Task: estimate the DFT (PBEsol) result for Ag₂HgSiSe₄ (No. 121) (remark: without LO-TO splitting).
Answer: maximum zone-center phonon frequency (no LO-TO splitting) 395 cm⁻¹

Q: What does HSE06 hybrid DFT give for NiPtAg₂O₄ (No. 10) (-3% uniaxial strain along [010]) (remark: without LO-TO splitting)?
A: The maximum zone-center phonon frequency (no LO-TO splitting) is 730 cm⁻¹.